According to PET-OMat-S (machine-learned potential), monoclinic Zn3P2O8 [#15] (+2.4% uniaxial strain along [010], other dimensions held) has an energy relative to the unstrained structure of 2.349 meV atom⁻¹ and a uniaxial stress (+ tensile, − compressive) of 2.378 GPa.
According to GGA-PBE, monoclinic ordered Sn0.75Ge0.25O2 [#3] has an average volume per atom of 12 A^3/atom.
At the PET-MAD-S 1.6+D3(BJ) (machine-learned potential) level, ZnSiN2 [R3m] (+1.6% biaxial strain in the (0001) plane) shows an average volume per atom of 11 A^3/atom.
At the GGA-PBEsol level, InSbSTe2 [R3m] (on the lattice of BiSbSTe2) shows a theoretical energy gap of 0.0 eV.